Calculated properties

NbTi2N3 (#71), W_Ti, 10% W doping, -2% biaxial strain in the (010) plane by GGA-PBEsol => near-Fermi-level density of states (DOS, window half-width ≈ 0.4 eV) 0.378 states/eV per atom